Computed values

Compound  Theory  Theoretical band gap E_g of MoSe2 [eV]  Theoretical band gap E_g of Mo0.25W0.75S2 [eV]
Mo0.25W0.75S2 on MoSe2  HSE06 with r²SCAN's spin-orbit shift  1.79  2.05